Calculated properties

| Compound | Symmetry | Case | Method | Remark | Result |
|---|---|---|---|---|---|
| bare β-Si₃N₄ (101̄0) surface | - | surface N atom (bonded to 3 Si; 2.0 Å below the adsorbate-free surface's top heavy atom; N-Si 1.74 to 1.76 Å) beside intact adsorbed Hf(NMe2)4, coverage 0.76 per nm² | r²SCAN on r²SCAN+rVV10 geometries | at best metastable, as a reacted form is lower; a bond of the surface opens | ground-state QTAIM charge of N -2.31 e; Bader charge on N in the core-hole state, including the charge of the hole -1.74 e |
| TiN(111), with a full layer of NH in the places of the next N | - | N atom (in C7H13N2Ti; bonded to 2 H and Ti; accepting an H bond from N, donating an H bond to N) of the adsorbed product of the step N-Ti(C5H5)(NMe2)2* + NH3 → N-Ti(C5H5)(NH2)(NMe2)* + HNMe2 (earlier: TiCp(NMe2)3 binds at N-H and loses NMe2 as HNMe2), coverage 1.08 per nm² | r²SCAN on r²SCAN+rVV10 geometries | an idealized termination; the product may have lower forms | ground-state QTAIM charge of N -1.29 e |
| Si(100)-(2×1), with one F on each dimer atom | - | N atom (in H8NSi3; bonded to 3 Si) of reacted trisilylamine (split into FH8NSi3 (with F from the slab, with no bond to the surface) and H (on Si)), coverage 0.85 per nm² | r²SCAN on r²SCAN+rVV10 geometries | other products may be lower | ground-state QTAIM charge of N -2.31 e; Bader charge on N in the core-hole state, including the charge of the hole -1.72 e; screening electrons gained by the adsorbate with the core hole (Bader count, which overstates charge transfer) 0.09 |
| hydroxylated m-HfO₂(1̄11) with 2.3 terminal OH, 2.3 bridging OH and 2.3 H₂O per nm² | - | N atom (in C8H25N4Sn; bonded to 2 C and Sn, and to Hf of the surface) of reacted Sn(NMe2)4 (turned into C8H25N4Sn (with H from the slab, on Hf and O)), coverage 0.76 per nm² | r²SCAN on r²SCAN+rVV10 geometries | other products may be lower | ground-state QTAIM charge of N -1.22 e; Bader charge on N in the core-hole state, including the charge of the hole -1.18 e; screening electrons gained by the adsorbate with the core hole (Bader count, which overstates charge transfer) 0.20 |
| wurtzite AlN | - | Si–Li defect pair (SiAl–LiAl), charge -1 | r²SCAN | - | Bader charge on a single N atom at 1.1 Å from the defect centre -2.34 e; average partial charge from Bader analysis of 2 nitrogen atoms 2.4 Å away from the defect center -2.38 e; Bader charge on a single N atom at 2.5 Å from the defect centre -2.35 e; Bader charge on a single N atom at 2.6 Å from the defect centre -2.35 e; average partial charge from Bader analysis of 2 aluminum atoms 2.6 Å away from the defect center 2.40 e; Bader charge on a single Al atom at 2.7 Å from the defect centre 2.40 e |
| TiN(001)/m-HfO₂(010)/TiN(001) stack | - | N atom (bonded to 6 Ti at 2.02 to 2.15 Å; 3.0 Å from the defect's centre; 2.1 Å into the electrode from the electrode's outer plane) at C on N's site (in the electrode's outer plane) in a stack | r²SCAN | one small model of the interface; the stack has a lower, rebuilt form | ground-state QTAIM charge of N -1.83 e |
| wurtzite GaN | P63mc | Cd on Ga's site next to Sc on Ga's site, charge -1 | r²SCAN | - | Bader charge on a single N atom at 1.3 Å from the defect centre -1.62 e; Bader charge on a single N atom at 2.2 Å from the defect centre -1.67 e; average partial charge from Bader analysis of 2 nitrogen atoms 2.7 Å away from the defect center -1.59 e; Bader charge on a single Ga atom at 2.8 Å from the defect centre 1.61 e; average partial charge from Bader analysis of 2 nitrogen atoms 3.2 Å away from the defect center -1.67 e; Bader charge on a single Ga atom at 3.6 Å from the defect centre 1.61 e |
| c-BN | - | C–Be defect pair (CB–BeB), charge 0 | r²SCAN | - | Bader charge on a single N atom at 0.9 Å from the defect centre -1.80 e; average partial charge from Bader analysis of 2 nitrogen atoms 2.0 Å away from the defect center -1.77 e; average partial charge from Bader analysis of 2 nitrogen atoms 2.1 Å away from the defect center -2.25 e; average partial charge from Bader analysis of 4 boron atoms 2.2 Å away from the defect center 2.20 e; Bader charge on a single N atom at 2.7 Å from the defect centre -1.76 e; Bader charge on a single N atom at 2.8 Å from the defect centre -2.25 e |